Calculated properties

DFT-LDA predicts that Pb3Sn2SeTe4 [Imm2] has a calculated minimum vertical band gap of 0.202 eV.
HISS gives a (11-20)-oriented surface of RbZnP [P63/mmc] (6.1 Å thick layer) a calculated minimum vertical band gap of 1.978 eV.
HISS gives a (1 1 0)-oriented surface of CsRbBr2F2 [I4mm] (11.8 Å thick layer) a calculated minimum vertical band gap of 4.666 eV.
HSE12 predicts that Na4AgCl5 [R-3m] has a calculated minimum vertical band gap of 5.013 eV.